Simulation summary

Crystal & Symmetry & Theory & Result \\
\hline
F8HgNa2Y & P-1 & r²SCAN shifted to the HSE06 gap & calculated absorption threshold measured from the band-gap energy 0.08 eV; photon energy at which the direct absorption coefficient reaches 10 μm⁻¹ 2.63 eV; direct contribution to the absorption coefficient at 589 nm 0.00 per μm; ideal solar cell efficiency for a 0.5 μm thick absorber with direct absorption only 14.9 % \\
FePd2Pt & P4/mmm & r2SCAN meta-GGA & DOS(E_F) (with SOC) 0.63 per eV per atom \\